Calculated properties

According to DFT-r2SCAN, diffusion of silicon along a Σ7 (321)[-111] symmetrical tilt grain boundary in face-centered cubic rhodium (remark: this method missed its lab check) has a segregation energy relative to the most stable site in bulk Rh (negative = favourable) of -0.86 eV.

According to DFT-r2SCAN, Pd diffusion along the coincidence-site-lattice interface between Rh(111) and O-terminated α-quartz SiO2(0001) (13:4 supercell match, relative rotation 13.9°, with the strain (-1.5% and -1.5%) applied to SiO2) (remark: this method missed its lab check; an idealized interface) has a segregation energy relative to the most stable site in bulk Rh (negative = favourable) of -0.53 eV.

According to RPBE, interphase-boundary diffusion of F along coincidence-matched Rh(111)/β-Si3N4(0001) (25:3 supercell match, relative rotation 30°, with the strain (2% and 2%) applied to Si3N4) (remark: the same calculation in r2SCAN missed its lab check; an idealized interface; metastable, as the host can rebuild around the defect) has a segregation energy relative to the most stable site in bulk Rh (negative = favourable) of -3.19 eV.

According to DFT-PBEsol, sulfur diffusion along the CSL heterointerface of Rh(111) and Al-terminated α-phase Al2O3(0001) (3:1 supercell match, relative rotation 30°, with the strain (-2.2% and -2.2%) applied to Al2O3) (remark: the same calculation in r2SCAN missed its lab check; an idealized interface; the cell's two interfaces act on each other across the thin layer) has a segregation energy relative to the most stable site in bulk Rh (negative = favourable) of -1.26 eV.